formula & system & method & result \\
\hline
transition state in the aqueous cleavage of the Si-Si bond of SiH(SiH3)2-SiH3 (a cluster model of silicon) by acid hydrolysis with H3O⁺ & 3 further explicit waters, etchant at 1 mol/L, direct path with no adduct; at this point: Si-O forms, Si-Si breaks and 2 H transfers & ωB97M-V/SMD//B3LYP-D4 & Si-Si Wiberg bond order (bond to the leaving group) 0.23; IAO-derived charge of the silicon center 0.48 e; IAO-derived partial atomic charge on the Si being displaced -0.01 e; Wiberg bond order of the Si–O bond being formed 0.48 \\
the first intermediate in the aqueous cleavage of the Si-Si bond of Si(SiH3)(OH)2-SiH3 (a cluster model of silicon) by F⁻ with NH4⁺ & 3 further explicit waters, etchant at 1 mol/L, its parts already together, associative path; at this point: adduct & ωB97M-V/SMD//B3LYP-D4 & Si-Si Wiberg bond order (bond to the leaving group) 0.90; IAO-derived charge of the silicon center 1.14 e; IAO-derived partial atomic charge on the Si being displaced 0.29 e; WBI(Si–F, new bond) 0.40 \\
second transition state in the aqueous oxidation of the Si-Si bond of SiH2(OH)-SiH3 (a cluster model of silicon) by peracetic acid & 3 further explicit waters, etchant at 1 mol/L, multistep oxidation; at this point: Si-O forms, Si-Si breaks and O-O breaks & ωB97M-V/SMD//B3LYP-D4 & Si-Si Wiberg bond order (bond to the leaving group) 0.78; IAO-derived charge of the silicon center 0.99 e; IAO-derived partial atomic charge on the Si being displaced 0.31 e \\
intermediate in the aqueous oxidation of the Si-Si bond of SiH3-SiH3 (a cluster model of silicon) by HO2⁻ & 3 further explicit waters, etchant at 1 mol/L, multistep oxidation; at this point: with the bond whole & ωB97M-V/SMD//B3LYP-D4 & Si-Si Wiberg bond order (bond to the leaving group) 0.98; IAO-derived charge of the silicon center 0.34 e; IAO-derived partial atomic charge on the Si being displaced 0.50 e \\